First-principles data

At the DFT (PBEsol) level, Pb₂STe (No. 5) shows a calculated density of 8.076 g cm⁻³, a mean nearest-neighbour distance of 3.001 angstrom, an a-axis lattice constant of 7.579 angstrom, a b of 13.11 angstrom, a unit-cell edge length c of 7.582 angstrom and a lattice parameter β (conventional cell) of 109.9 deg.